DFT results

DFT-LDA predicts that C1 Cr6 Cu2 N1 [Fm-3m] ((111) in-plane biaxial strain of +1.2%) has a density of electronic states g(E) within roughly 0.2 eV on either side of the Fermi level of 1.359 states/eV per atom.